Formula; Space group; Functional; Remark; net magnetic moment μ [μB/atom]
ZrTiSi3Sb; #63; r2SCAN; -; 0.00
CsZr2Te3; #187; r2SCAN; the magnetic order is undecided; 0.19
Er3Pt2; #12; r2SCAN; 4f moments left out; 0.06
KPdGe; #129; r2SCAN; -; 0.00
HoNiGa4; #63; r2SCAN; 4f moments left out; 0.00
Ba2IrTaO6; Fm-3m; r2SCAN; -; 0.00
ScZrF7; #113; r2SCAN; -; 0.00
CsIrSi; P4/nmm; PBE; -; 0.00
TbSc2ZrP4; #139; r2SCAN; 4f moments left out; 0.00
MnVO5; #8; r2SCAN+U; the magnetic order is undecided; 0.29
ZrPt5GaAl; I4mm; r2SCAN; -; 0.00
TlCuAl2Te4; I-4m2; HSE06+D3; -; 0.00
1T-ZrTe2; P-3m1; optB86b-vdW; -; 0.00
elpasolite Rb2NaYF6; -; r2SCAN; -; 0.00
GaAlS3; Cmc21; HSE06+D3; -; 0.00
NpPd2Ge2; #139; r2SCAN; -; 0.00
HfBe; #221; r2SCAN+rVV10; -; 0.00
iron monoantimonide; #63; r2SCAN; -; 0.00
PaPt; #221; PBE; -; 0.00
AcPaO4; #166; r2SCAN+rVV10; -; 0.00
LaBi2O4Br; P4/mmm; r2SCAN+D4; -; 0.00
LaFe2Si2; #139; r2SCAN; -; 0.00
half-Heusler LiMgBi; -; r2SCAN+rVV10; -; 0.00
Cu2As; #129; r2SCAN; -; 0.00
Ca4Co2Al4Si9; P-3m1; r2SCAN; -; 0.00
AuBe; Pm-3m; r2SCAN; -; 0.00
LuAP; #161; r2SCAN+rVV10; -; 0.00
TbCoSn2; #63; r2SCAN; 4f moments left out; 0.00
Tm5Pd2Tl; #63; r2SCAN; 4f moments left out; 0.00
TbCo2In; #51; r2SCAN; "4f moments left out; the magnetic order is undecided"; 0.00
BaIr2Ge2; #139; PBE; -; 0.00
LaOs2P2; #139; PBE; -; 0.00